Calculated properties

W (#229), solute Ru on the (110) surface, surface: vicinal (5 4 -1), unreconstructed, step direction: [1-11], terrace width: 11.6 Å, coverage: 1 Ru per 8.2 Å of step, site: step-attached adatom / r2SCAN+rVV10 on rescaled PBEsol geometries / Ru magnetic moment 0.0 μB